Computed values

1. adsorption structure of WCl5 on dehydrated a-SiO2 bearing 1.4 free OH nm⁻² and strained, surface-exposed silicon atoms, coverage 0.69 per nm², reacted: its W on 1 O, 1 of its Cl on 1 Si, inserted into a surface bond, and in the surface 1 Si-O bond opened: ωB97M-V//r2SCAN+rVV10 (remark: the same calculation in r2SCAN+rVV10 missed its lab check; one small patch, and a learned potential made the glass; the surface is metastable, as it has a lower form; other products may be lower) reactive adsorption energy from the gas (negative if exothermic) -2.19 eV
2. SiMeCl3 adsorbed on bare TiN(100), coverage 0.86 per nm², reacted: split into SiCH3Cl2 (on Ti) and Cl (on Ti), 1 Si-Cl bond opened: vdW-DF2 (remark: the same calculation in r2SCAN+rVV10 missed its lab check; other products may be lower) reactive adsorption energy from the gas (negative if exothermic) -2.22 eV
3. AlMe3 adsorbed on bare Ge(111), with adatoms and rest atoms (2×2), coverage 0.60 per nm², reacted: split into AlC2H6 (on Ge) and CH3 (on Ge), 1 Al-C bond opened: r2SCAN+rVV10 (remark: this method missed its lab check; counts from the monomer, though the vapour can be largely dimers; other products may be lower) reactive adsorption energy from the gas (negative if exothermic) -1.74 eV
4. SiH2Cl2 adsorption on fluorinated bixbyite In2O3(111), bridging F coverage 3.4 nm⁻², coverage 0.56 per nm², reacted: split into SiH2Cl (on O) and Cl (on In), 1 Si-Cl bond opened: rev-vdW-DF2//r2SCAN+rVV10 (remark: not checked against measurements; other products may be lower) reactive adsorption energy from the gas (negative if exothermic) -1.50 eV
5. SiMe2(NMe2)2 adsorbed on bare Si0.5Ge0.5(100), with buckled dimers (p(2×2)), coverage 0.82 per nm², reacted: split into SiC4H12N (on Ge and Si) and C2H6N (on Si), 1 Si-N bond opened: r2SCAN+rVV10 (remark: this method missed its lab check; one random arrangement of the alloy; other products may be lower) reactive adsorption energy from the gas (negative if exothermic) -2.73 eV
6. InMe3 adsorbed on Si(111), with one Cl on each top Si atom, coverage 0.87 per nm², reacted: split into InC2H6Cl (with Cl from the surface, unbound) and CH3 (on Si), 1 In-C bond opened: rev-vdW-DF2//r2SCAN+rVV10 (remark: not checked against measurements; other products may be lower) reactive adsorption energy from the gas (negative if exothermic) -1.42 eV
7. Ti(OiPr)4 adsorbed on bare anatase TiO2(101), coverage 0.52 per nm², reacted: split into TiC9H21O3 (on O and Ti) and C3H7O (on Ti), 1 Ti-O bond opened: r2SCAN+rVV10 (remark: not checked against measurements; other products may be lower) reactive adsorption energy from the gas (negative if exothermic) -3.11 eV
8. MeSH adsorbed on bare Co(0001), coverage 1.19 per nm², reacted: split into CH3S (on Co) and H (on Co), 1 S-H bond opened: rev-vdW-DF2 (remark: the same calculation in r2SCAN+rVV10 missed its lab check; other products may be lower) reactive adsorption energy from the gas (negative if exothermic) -2.15 eV